{"formula": "Ir₄CuNi₃", "sg": "No. 42", "xc": "LDA", "remark": "doubtful: it includes the strain energy of another functional's geometry", "alloy formation enthalpy from the Pmmn parent compounds IrNi and IrCu [meV/atom]": 8.964}